First-principles data

Ir1 Mn1 O6 (C2, no. 5) by r²SCAN+rVV10 => V/N 12.2 Å^3/atom
Ga6 In2 Mg1 (P6/mmm, no. 191) by r2SCAN => N_5s(E_F) of In in states/(eV·In atom) 0.19, N_5p(E_F) of In in states/(eV·In atom) 0.21, N_4s(E_F) of Ga in states/(eV·Ga atom) 0.050, N_4p(E_F) of Ga in states/(eV·Ga atom) 0.28
RhZn2Al6 (P-62m) by r2SCAN => plasma energy 6.23 eV, root-mean-square Fermi velocity 8.47 ×10⁵ m/s, bulk resistivity × electron mean free path 12.3 ×10⁻¹⁶ Ω m², ω_p,min 4.97 eV, maximum plasma frequency 8.18 eV, ρλ product along the best axis 7.74 ×10⁻¹⁶ Ω m²
CrV2O7 (Pa-3) by r²SCAN+U => effective density of states in the valence band at 300 K 1.2e+21 cm^-3, VB1–VB2 splitting in the spin channel of the VBM 0.00 eV, splitting between the highest spin-up and highest spin-down valence states 0.62 eV